Computed values

HfCl4 adsorbed on β-Si3N4(0001) with Cl and NH coverages of 6.0 and 6.0 nm⁻² (1.50 nm² periodic slab model) was studied in r2SCAN+rVV10, where its minimum adsorbate–surface Cl–Cl distance equals 3.65 angstrom and its net Bader charge on the adsorbed molecule equals 0.01 e.